| Crystal | Symmetry | Case | Method | Remark | Result |
|---|---|---|---|---|---|
| Gd1 Hf1 K1 O4 | Pbcm | - | r2SCAN meta-GGA | - | theoretical density 6.87 g/cm3; energy relative to the most stable decomposition products 13 meV atom⁻¹; cohesion energy 6.55 eV/atom |
| Ho2Ac(OH)9 | P63/m | - | HSE06 hybrid DFT | 4f levels left out | calculated E_gap 5.29 eV |
| Ba3 Nb3 O12 Sc1 | R-3m | - | HSE06 hybrid DFT | - | net magnetization 0.00 Bohr magnetons per atom |
| As1 S2 Ti1 | P-3m1 | - | r2SCAN meta-GGA | - | net magnetization 0.00 Bohr magnetons per atom |
| LiHoO2 | P21/c | - | r2SCAN meta-GGA | 4f moments left out | net magnetization 0.00 Bohr magnetons per atom |
| Ag1 Ge1 Tm1 | P-62m | - | r2SCAN meta-GGA | - | formation energy from the elements -0.70 eV/atom |
| ordered Sn0.5Ge0.5Te | R3m | - | the study of doping limits (r²SCAN, against HSE06's band edges) | - | VBM-referenced Fermi energy at the hole-doping limit -0.45 eV; upper limit of the Fermi level under n-type doping, measured down from the CBM 0.60 eV |
| Ba3 O4 Ra1(310) surface | Pm-3m | - | r2SCAN meta-GGA | - | surface formation energy 0.50 J/m^2 |
| K4CuAgBi2 | C2/m | - | r²SCAN+rVV10 | - | atomic volume 33.9 Å³ per atom |
| InAlN2 | Pna21 | (100) surface | r2SCAN meta-GGA | - | ionization potential 5.38 eV |
| Sc2 Se3 | Fddd | - | r²SCAN+rVV10 | - | compression modulus 54 GPa |
| Mo2 N1 Zn1(10-11) surface | P6_3/mmc | - | DFT (PBEsol) | - | work function Φ 4.50 eV |
| tetragonal CrB(112) surface | - | - | r2SCAN meta-GGA | - | surface formation energy 2.79 J/m^2 |
| La1 Os1(20-21) surface | P6_3/mmc | - | DFT-LDA | - | work function Φ 3.06 eV |
| Bi3 Mn4 Sn1 | P6_3/mmc | - | r²SCAN+rVV10 | - | net magnetization 1.87 Bohr magnetons per atom |
| Al1 Bi4 Mn4 | I4/m | - | r2SCAN meta-GGA | - | net magnetization 1.68 Bohr magnetons per atom |
| C4 Sr1 Ta4 | I4/m | - | DFT (PBEsol) | - | formation energy from the elements -0.42 eV/atom |
| Ac4TeSeS4 | Pmma | - | r²SCAN+rVV10 | - | compression modulus 55 GPa |
| Au1 Rb1 Sr1 Te1 | P4/mmm | face: (0 0 1) | r2SCAN meta-GGA | - | area-weighted mean surface energy from the Wulff construction 0.20 J/m^2; proportion of the equilibrium particle surface occupied by the dominant facet type 57 %; equilibrium morphology flatness 1.52; degree of elongation of the equilibrium particle shape 1; formation energy E_f of 5 nm NPs -0.994 eV/atom; contribution of {001} to the surface area of the equilibrium crystal shape (ECS) 43 % |
| Al2 B1 Ca1 Ru2 Sr1 | I4mm | - | r2SCAN meta-GGA | - | G 50 GPa; E 118 GPa |
| WIr2 | P21/m | - | r2SCAN meta-GGA | - | root mean square Fermi velocity 2.75 10⁵ m/s; a-axis plasma frequency 2.54 eV; plasma frequency for light polarized along b 2.81 eV; plasma frequency along the c axis 2.31 eV |
| As1 Se2 Tl1 Zr2 | P-6m2 | - | r²SCAN+rVV10 | - | net magnetization 0.00 Bohr magnetons per atom |
| Lu3Sc2Ga3O12 garnet | - | - | r2SCAN meta-GGA | - | clamped-ion dielectric permittivity ε(∞) 3.95; lowest zone-centre optical mode frequency 75 1/cm; ω_max(Γ) with LO–TO splitting 749 1/cm |
| Cu2 S4 Sc1 Y1 | P2/m | - | r2SCAN meta-GGA | - | optical dielectric constant calculated with r2SCAN 7.99 |